- Cu₂Al₂Te₃Se in C2, mobile holes (h⁺): HSE06+SOC max. power factor/τ (T = 300 K) 6.0 ×10¹⁰ W/(m K² s), max. power factor/τ (T = 600 K) 23 ×10¹⁰ W/(m K² s), max. power factor/τ (T = 900 K) 43 ×10¹⁰ W/(m K² s)
- NaNiIO₆ in P312, n-type conduction: HSE06+SOC max. power factor/τ (T = 300 K) 13 ×10¹⁰ W/(m K² s), max. power factor/τ (T = 600 K) 22 ×10¹⁰ W/(m K² s), max. power factor/τ (T = 900 K) 24 ×10¹⁰ W/(m K² s)